According to HSE, a neutral Au vacancy (VAu) in SrAuBi (space group F-43m) (24-atom supercell, elemental reference states) (remark: doubtful: it includes the strain energy of another functional's geometry) has an E_f of 0.26 eV.

At the r²SCAN level, a neutral H interstitial in MgO (space group Ibam) (48-atom cell) shows a maximum host-atom displacement of 0.230 Å.

According to HLE17, a neutral Al-on-As antisite (site 5 of 7) in InGa4Al2As7 (space group R3m) (42-atom cell) (remark: doubtful: the moment doesn't fit the electron count, so bands are partly filled on this k-mesh) has a net spin magnetization integrated over the cell of 1.843 μB and a max. atomic spin moment m_s of 0.151 μB.

At the r²SCAN level, a (100) slab of InAu7Ge2 (space group I4/mmm) (thickness t = 8.7 Å) (remark: doubtful: the cells may differ in a second way, such as a distortion that only some of them made, so their differences needn't come from the stated change) shows a specific surface energy of 0.49 J/m².

According to GGA-PBEsol, Ag replacing Fe (AgFe) (site 2 of 6) in MnFe9CoPt (space group P4mm) (substituted fraction x = 1/18) has a substitutional energy of 1.69 eV.

At the GGA-PBEsol level, La4Y2Sb3P (space group Amm2) shows an atomic volume of 28.8 Å^3/atom.

At the r²SCAN level, Mn replacing Co (MnCo) in WMoIr3Co3 (space group P-6m2) (substituted fraction x = 1/9) shows a substitutional energy of 0.02 eV.

According to GGA-PBEsol, a (001) slab of NaO4I (space group C2/c) (thickness t = 8.8 Å) has an ionisation energy of 8.24 eV.